PBE+D3(BJ) predicts that PtSSe in No. 156 (+2% uniaxial strain along [1-100]) has a lattice parameter a of 3.726 Å, a unit-cell parameter c of 18.69 Å, a ρ_calc of 9.173 g/cm³, an average distance from each atom to its closest neighbor of 2.456 Å, a minimum distance from S to its nearest neighbors of 2.419 Å and a longest S–neighbour distance in the first coordination sphere of 2.449 Å.